Calculated properties

## hexagonal MgIr$_2$ (space group P6$_3$/mmc)
r²SCAN results
mean ε2 of the transitions between bands from 800 to 2500 nm: 35.2
mean absorption of a small sphere in water from 700 to 1350 nm: 3.3 μm² per μm³
mean absorption of a small sphere in water from 400 to 700 nm: 11.2 μm² per μm³

## LiBa2OsO6 (space group Fm-3m)
r²SCAN results
mean ε2 of the transitions between bands from 800 to 2500 nm: 0.2
mean absorption of a small sphere in water from 700 to 1350 nm: 0.2 μm² per μm³
mean absorption of a small sphere in water from 400 to 700 nm: 8.0 μm² per μm³

## rhombohedral Hf$_2$CN (space group R$\bar{3}$m)
r²SCAN results
mean ε2 of the transitions between bands from 800 to 2500 nm: 2.4
mean absorption of a small sphere in water from 700 to 1350 nm: 7.4 μm² per μm³
mean absorption of a small sphere in water from 400 to 700 nm: 31.5 μm² per μm³

## tetragonal ScZn$_2$Ga$_3$ (space group P4mm)
r²SCAN results
mean ε2 of the transitions between bands from 800 to 2500 nm: 56.9
mean absorption of a small sphere in water from 700 to 1350 nm: 2.4 μm² per μm³
mean absorption of a small sphere in water from 400 to 700 nm: 8.2 μm² per μm³

## orthorhombic MgPtSi (space group Pnma)
r²SCAN results
mean ε2 of the transitions between bands from 800 to 2500 nm: 27.0
mean absorption of a small sphere in water from 700 to 1350 nm: 4.9 μm² per μm³
mean absorption of a small sphere in water from 400 to 700 nm: 21.7 μm² per μm³

## rhombohedral TiMoC$_2$ (space group R$\bar{3}$m)
r²SCAN results
mean ε2 of the transitions between bands from 800 to 2500 nm: 38.0
mean absorption of a small sphere in water from 700 to 1350 nm: 5.7 μm² per μm³
mean absorption of a small sphere in water from 400 to 700 nm: 11.9 μm² per μm³

## tetragonal Zr$_5$Te$_4$ (space group I4/m)
r²SCAN results
mean ε2 of the transitions between bands from 800 to 2500 nm: 30.4
mean absorption of a small sphere in water from 700 to 1350 nm: 7.3 μm² per μm³
mean absorption of a small sphere in water from 400 to 700 nm: 19.8 μm² per μm³

## full-Heusler LiRhGa$_2$
r²SCAN results
mean ε2 of the transitions between bands from 800 to 2500 nm: 13.0
mean absorption of a small sphere in water from 700 to 1350 nm: 4.0 μm² per μm³
mean absorption of a small sphere in water from 400 to 700 nm: 24.2 μm² per μm³

## tetragonal Na$_5$CaRh$_2$Ge$_2$ (space group P4mm)
r²SCAN results
mean ε2 of the transitions between bands from 800 to 2500 nm: 21.6
mean absorption of a small sphere in water from 700 to 1350 nm: 9.5 μm² per μm³
mean absorption of a small sphere in water from 400 to 700 nm: 45.5 μm² per μm³

## tetragonal Au$_2$Zn$_2$Sn (space group I4/mmm)
r²SCAN results
mean ε2 of the transitions between bands from 800 to 2500 nm: 59.1
mean absorption of a small sphere in water from 700 to 1350 nm: 2.2 μm² per μm³
mean absorption of a small sphere in water from 400 to 700 nm: 10.9 μm² per μm³

## tetragonal ScSn$_2$ (space group I4$_1$/amd)
r²SCAN results
mean ε2 of the transitions between bands from 800 to 2500 nm: 50.7
mean absorption of a small sphere in water from 700 to 1350 nm: 4.4 μm² per μm³
mean absorption of a small sphere in water from 400 to 700 nm: 13.4 μm² per μm³

## cubic Li$_2$PtGe (space group F$\bar{4}$3m)
r²SCAN results
mean ε2 of the transitions between bands from 800 to 2500 nm: 17.2
mean absorption of a small sphere in water from 700 to 1350 nm: 1.9 μm² per μm³
mean absorption of a small sphere in water from 400 to 700 nm: 46.9 μm² per μm³

## CaNiAu2 (space group Cmcm)
r²SCAN results
mean ε2 of the transitions between bands from 800 to 2500 nm: 28.5
mean absorption of a small sphere in water from 700 to 1350 nm: 5.9 μm² per μm³
mean absorption of a small sphere in water from 400 to 700 nm: 18.9 μm² per μm³

## orthorhombic TiRuGe (space group Ima2)
r²SCAN results
mean ε2 of the transitions between bands from 800 to 2500 nm: 30.0
mean absorption of a small sphere in water from 700 to 1350 nm: 3.1 μm² per μm³
mean absorption of a small sphere in water from 400 to 700 nm: 9.4 μm² per μm³

## trigonal ScGa$_3$Al$_2$ (space group P$\bar{3}$m1)
r²SCAN results
mean ε2 of the transitions between bands from 800 to 2500 nm: 87.7
mean absorption of a small sphere in water from 700 to 1350 nm: 2.2 μm² per μm³
mean absorption of a small sphere in water from 400 to 700 nm: 7.6 μm² per μm³

## tetragonal BaPd$_2$Al$_2$ (space group I4/mmm)
r²SCAN results
mean ε2 of the transitions between bands from 800 to 2500 nm: 26.2
mean absorption of a small sphere in water from 700 to 1350 nm: 4.7 μm² per μm³
mean absorption of a small sphere in water from 400 to 700 nm: 40.4 μm² per μm³

## rock-salt SnSb (space group Fm-3m)
r²SCAN+rVV10 results
mean ε2 of the transitions between bands from 800 to 2500 nm: 46.3
mean absorption of a small sphere in water from 700 to 1350 nm: 1.7 μm² per μm³
mean absorption of a small sphere in water from 400 to 700 nm: 5.5 μm² per μm³

## SrNi2Ge (space group Cmcm)
r²SCAN results
mean ε2 of the transitions between bands from 800 to 2500 nm: 18.3
mean absorption of a small sphere in water from 700 to 1350 nm: 5.1 μm² per μm³
mean absorption of a small sphere in water from 400 to 700 nm: 24.4 μm² per μm³

## tetragonal GaAl (space group P4/mmm)
r²SCAN results
mean ε2 of the transitions between bands from 800 to 2500 nm: 38.1
mean absorption of a small sphere in water from 700 to 1350 nm: 0.8 μm² per μm³
mean absorption of a small sphere in water from 400 to 700 nm: 1.7 μm² per μm³

## tetragonal CaPdPtGe$_2$ (space group I$\bar{4}$m2)
r²SCAN results
mean ε2 of the transitions between bands from 800 to 2500 nm: 28.3
mean absorption of a small sphere in water from 700 to 1350 nm: 6.3 μm² per μm³
mean absorption of a small sphere in water from 400 to 700 nm: 28.8 μm² per μm³

## LuRh3 (space group Pm-3m)
r²SCAN+rVV10 results
mean ε2 of the transitions between bands from 800 to 2500 nm: 58.9
mean absorption of a small sphere in water from 700 to 1350 nm: 1.9 μm² per μm³
mean absorption of a small sphere in water from 400 to 700 nm: 19.2 μm² per μm³

## rhombohedral TaNbC$_2$ (space group R$\bar{3}$m)
r²SCAN results
mean ε2 of the transitions between bands from 800 to 2500 nm: 20.2
mean absorption of a small sphere in water from 700 to 1350 nm: 4.6 μm² per μm³
mean absorption of a small sphere in water from 400 to 700 nm: 24.3 μm² per μm³

## trigonal Pt$_3$Ga$_5$Si (space group P3m1)
r²SCAN results
mean ε2 of the transitions between bands from 800 to 2500 nm: 36.3
mean absorption of a small sphere in water from 700 to 1350 nm: 2.0 μm² per μm³
mean absorption of a small sphere in water from 400 to 700 nm: 28.9 μm² per μm³

## monoclinic NaHf$_2$S$_4$ (space group P2/m)
r²SCAN results
mean ε2 of the transitions between bands from 800 to 2500 nm: 0.3
mean absorption of a small sphere in water from 700 to 1350 nm: 17.0 μm² per μm³
mean absorption of a small sphere in water from 400 to 700 nm: 2.8 μm² per μm³